transition-state theory on rev-vdW-DF2//r²SCAN+rVV10 gives the reaction Ru(tmm)(CO)3 → C7H5O3Ru* + H* (by C-H scission; Ru(tmm)(CO)3 = tricarbonyl(trimethylenemethane)ruthenium) at a full inhibitor layer of ethanethiol (bound by EtSH → C2H5S* + ½ H2; 6.3 per nm²), less one molecule per cell, on clean Ru(0001) (1.57 nm² supercell, gas pressure 10 Pa) (remark: not checked against measurements; an unconfirmed saddle; assumes that the H is carried off; the inhibitors move aside, over an unknown barrier; with estimated vibrations) a log10(r_net / s⁻¹) per site at 150 °C, competing reactions neglected of -22.4, a log10(r_net / s⁻¹) per site at 250 °C, competing reactions neglected of -18.4 and a log10(r_net / s⁻¹) per site at 350 °C, competing reactions neglected of -15.6.

transition-state theory on optB88-vdW//r²SCAN+rVV10 gives the reaction WF6 → WF5* + F* at a full inhibitor layer of acetic acid (bound by AcOH + OH* → C2H3O2* + H2O; 5.4 per nm²) on a-Al2O3 slab with 7.2 surface OH per nm² (1.11 nm² supercell, gas pressure 10 Pa) (remark: not checked against measurements; from a constrained structure, not a true saddle; one patch of a glass that a learned potential made; other bonds change too; the product can fall back, so it assumes a further step that takes 1 s; the reference layer relaxed to a lower form; the slab has a lower form; with estimated vibrations) a log10(r_net / s⁻¹) per site at 250 °C, competing reactions neglected of -15.8, a log10(r_net / s⁻¹) per site at 400 °C, competing reactions neglected of -15.2 and a log10(r_net / s⁻¹) per site at 550 °C, competing reactions neglected of -14.8.

transition-state theory on rev-vdW-DF2//r²SCAN+rVV10 predicts that the reaction [C2H3O2]* + HfCp2Me2 → Me* + [C2H3O2]Hf(C5H5)2Me (HfCp2Me2 = bis(cyclopentadienyl)dimethylhafnium) at a full inhibitor layer of acetic acid (bound by AcOH + OH* → C2H3O2* + H2O; 3.4 per nm²), less one molecule per cell, on a-SiO2 slab with 4.1 surface OH per nm² (1.45 nm² supercell, gas pressure 10 Pa) (remark: not checked against measurements; from a constrained structure, not a true saddle; one patch of a glass that a learned potential made; the slab has a lower form; the true top may be higher; with estimated vibrations) has a log10(r_net / s⁻¹) per site at 150 °C, competing reactions neglected of -15.3, a log10(r_net / s⁻¹) per site at 250 °C, competing reactions neglected of -12.7 and a log10(r_net / s⁻¹) per site at 350 °C, competing reactions neglected of -11.0.

transition-state theory on rev-vdW-DF2//r²SCAN+rVV10 predicts that the reaction C4H12NOSi* + H* → C4H13NOSi at a full inhibitor layer of bis(dimethylamino)dimethylsilane (bound by SiMe2(NMe2)2 + H* → SiC4H12N* + C2H7N; 3.1 per nm²) on a-Ta2O5 slab with 4.7 surface OH per nm² (supercell area of 1.27 nm²) (remark: r2SCAN+rVV10 missed its lab check on layers' densities and losses; one patch of a glass that a learned potential made; the loss may only thin the layer; the slab has a lower form) has a log10(r_net / s⁻¹) per site at 150 °C, competing reactions neglected of -0.8, a log10(r_net / s⁻¹) per site at 250 °C, competing reactions neglected of 3.2, a log10(r_net / s⁻¹) per site at 350 °C, competing reactions neglected of 6.0 and a log10(r_net / s⁻¹) per site at 450 °C, competing reactions neglected of 8.0.

transition-state theory on r²SCAN+rVV10 gives the reaction N-H* + Ru(acac)3 → N-Ru(acac)2* + Hacac (Ru(acac)3 = tris(acetylacetonato)ruthenium) at a full inhibitor layer of acetic acid (bound by AcOH + NH2* → C2H3O2* + NH3; 4.3 per nm²) on NH2/NH-terminated amorphous Si3N4 (4.3 NH2/nm², 4.3 NH/nm²) (1.16 nm² supercell, gas pressure 10 Pa) (remark: not checked against measurements; crowded by its periodic images; from a constrained structure, not a true saddle; its edge-sharing tetrahedra may be unusually reactive; one patch of a glass that a learned potential made; the final products' energy is unknown; the slab has a lower form; with estimated vibrations) a log10(r_net / s⁻¹) per site at 150 °C, competing reactions neglected of -38.4, a log10(r_net / s⁻¹) per site at 250 °C, competing reactions neglected of -31.8 and a log10(r_net / s⁻¹) per site at 350 °C, competing reactions neglected of -27.3.

transition-state theory on rev-vdW-DF2//r²SCAN+rVV10 gives the reaction [C5H4N]* + Hf(NMe2)4 → NMe2* + [C5H4N]Hf(NMe2)3* (Hf(NMe2)4 = tetrakis(dimethylamido)hafnium) at a full inhibitor layer of pyridine (bound by pyridine → C5H4N* + ½ H2; 4.5 per nm²), less one molecule per cell, on clean (100) surface of TiN (1.78 nm² supercell, gas pressure 10 Pa) (remark: not checked against measurements; from a constrained structure, not a true saddle; its electronic state is in doubt; the final products' energy is unknown; with estimated vibrations) a log10(r_net / s⁻¹) per site at 150 °C, competing reactions neglected of -42.1, a log10(r_net / s⁻¹) per site at 250 °C, competing reactions neglected of -35.5 and a log10(r_net / s⁻¹) per site at 350 °C, competing reactions neglected of -30.9.

transition-state theory on rev-vdW-DF2//r²SCAN+rVV10 gives the reaction MoO2Cl2 → MoO2Cl* + Cl* at a full inhibitor layer of ethanol (bound by EtOH → C2H5O* + ½ H2; 5.9 per nm²), less one molecule per cell, on clean Mo(110) (1.54 nm² supercell, gas pressure 10 Pa) (remark: not checked against measurements; an unconfirmed saddle; the product can fall back, so it assumes a further step that takes 1 s; the reference layer relaxed to a lower form; with estimated vibrations) a log10(r_net / s⁻¹) per site at 250 °C, competing reactions neglected of 0.7, a log10(r_net / s⁻¹) per site at 400 °C, competing reactions neglected of 0.6 and a log10(r_net / s⁻¹) per site at 550 °C, competing reactions neglected of 0.5.

transition-state theory on r²SCAN+rVV10 gives the reaction HfCp(NMe2)3 → C11H22HfN3* + H* (by C-H scission; HfCp(NMe2)3 = (cyclopentadienyl)tris(dimethylamido)hafnium) at a full inhibitor layer of methanethiol (bound by MeSH → CH3S* + ½ H2; 8.1 per nm²) on clean W(110) (1.48 nm² supercell, gas pressure 10 Pa) (remark: not checked against measurements; a product has no bond to the surface, and might desorb; with estimated vibrations) a log10(r_net / s⁻¹) per site at 150 °C, competing reactions neglected of -37.5, a log10(r_net / s⁻¹) per site at 250 °C, competing reactions neglected of -31.7 and a log10(r_net / s⁻¹) per site at 350 °C, competing reactions neglected of -27.8.

transition-state theory on optB88-vdW//r²SCAN+rVV10 gives the reaction C4H12NOSi* + H2O → C4H13NOSi + OH* at a full inhibitor layer of bis(dimethylamino)dimethylsilane (bound by SiMe2(NMe2)2 + H* → SiC4H12N* + C2H7N; 2.0 per nm²) on a-TiO2 slab with 4.1 surface OH per nm² (1.46 nm² supercell, gas pressure 10 Pa) (remark: r2SCAN+rVV10 missed its lab check on layers' densities and losses; a higher saddle may lie on the way; one patch of a glass that a learned potential made; the loss may only thin the layer) a log10(r_net / s⁻¹) per site at 150 °C, competing reactions neglected of -6.1, a log10(r_net / s⁻¹) per site at 250 °C, competing reactions neglected of -4.2, a log10(r_net / s⁻¹) per site at 350 °C, competing reactions neglected of -3.5 and a log10(r_net / s⁻¹) per site at 450 °C, competing reactions neglected of -3.0.

transition-state theory on HSE06-D3(BJ)//r²SCAN+rVV10 gives the reaction Mo(CO)5* + H2 → Mo(CO)4(H2)* + CO on Cu2O(100) with 5.6 bridging OH per nm² (a model of copper's native oxide), carrying the product of Mo(CO)6 → Mo(CO)5* + CO (1.43 nm² supercell, gas pressure 10 Pa) (remark: not checked against measurements; a lower path may exist; the ligand could probably leave far faster unaided) a log10(r_net / s⁻¹) per site at 150 °C, competing reactions neglected of -10.0, a log10(r_net / s⁻¹) per site at 250 °C, competing reactions neglected of -6.9, a log10(r_net / s⁻¹) per site at 350 °C, competing reactions neglected of -4.9 and a log10(r_net / s⁻¹) per site at 450 °C, competing reactions neglected of -3.4.

transition-state theory on HSE06-D3(BJ)//r²SCAN+rVV10 gives the reaction Si-H* + Ge2H6 → Si-GeH3* + GeH4 on 2×1-reconstructed Si(100) with both atoms of each dimer terminated by one H apiece (1.18 nm² supercell, gas pressure 10 Pa) (remark: r2SCAN+rVV10 missed its lab check on sticking probabilities; an upper limit; with estimated vibrations) a log10(r_net / s⁻¹) per site at 150 °C, competing reactions neglected of -21.8, a log10(r_net / s⁻¹) per site at 250 °C, competing reactions neglected of -17.4, a log10(r_net / s⁻¹) per site at 350 °C, competing reactions neglected of -14.5 and a log10(r_net / s⁻¹) per site at 450 °C, competing reactions neglected of -12.3.

transition-state theory on r²SCAN+rVV10 predicts that the reaction SiMe3(NMe2) → C5H14NSi* + H* (by C-H scission; SiMe3(NMe2) = (dimethylamino)trimethylsilane) on bare Cu(100) (1.01 nm² cell, gas at 10 Pa) (remark: this method missed its lab check on sticking probabilities; assumes that the H is carried off) has a log10(r_net / s⁻¹) per site at 150 °C, competing reactions neglected of -1.1, a log10(r_net / s⁻¹) per site at 250 °C, competing reactions neglected of -1.2, a log10(r_net / s⁻¹) per site at 350 °C, competing reactions neglected of -1.2 and a log10(r_net / s⁻¹) per site at 450 °C, competing reactions neglected of -1.2.

transition-state theory on rev-vdW-DF2//r²SCAN+rVV10 predicts that the reaction [C5H4N]* + HfCl4 → Cl* + [C5H4N]HfCl3* at a full inhibitor layer of pyridine (bound by pyridine → C5H4N* + H*; 3.8 per nm²), less one molecule per cell, on clean C54-TiSi2(001) surface (1.57 nm² supercell, gas pressure 10 Pa) (remark: not checked against measurements; from a constrained structure, not a true saddle; the product can fall back, so it assumes a further step that takes 1 s; the slab has a lower form; the top may be a constrained point on the way into the layer; with estimated vibrations) has a log10(r_net / s⁻¹) per site at 150 °C, competing reactions neglected of -15.4, a log10(r_net / s⁻¹) per site at 250 °C, competing reactions neglected of -15.1 and a log10(r_net / s⁻¹) per site at 350 °C, competing reactions neglected of -14.9.

transition-state theory on rev-vdW-DF2//r²SCAN+rVV10 gives the reaction O-H* + Ru(EtCp)2 → O-Ru(EtCp)* + EtCpH (Ru(EtCp)2 = bis(ethylcyclopentadienyl)ruthenium) at a full inhibitor layer of butanethiol (bound by BuSH + OH* → C4H9S* + H2O; 3.3 per nm²) on a-HfO2 slab with 6.7 surface OH per nm² (1.19 nm² supercell, gas pressure 10 Pa) (remark: not checked against measurements; from a constrained structure, not a true saddle; one patch of a glass that a learned potential made; the separated products may be too high; with estimated vibrations) a log10(r_net / s⁻¹) per site at 150 °C, competing reactions neglected of -14.5, a log10(r_net / s⁻¹) per site at 250 °C, competing reactions neglected of -12.1 and a log10(r_net / s⁻¹) per site at 350 °C, competing reactions neglected of -10.4.